First-principles data

HfSSe3Sn in P3m1, #156
functional: B1WC
calculated maximum bandgap in the neighbourhood of the Fermi energy: 1.099 eV
calculated occupied-unoccupied gap: 1.099 eV